Q: What does LDA give for cubic aluminium phosphide?
A: The cell volume per atom is 20.1 Å3/atom.

Task: estimate the PET-OMat-S (machine-learned potential) result for MnRhPtGa (F-43m).
Answer: cell volume per atom 14.5 Å3/atom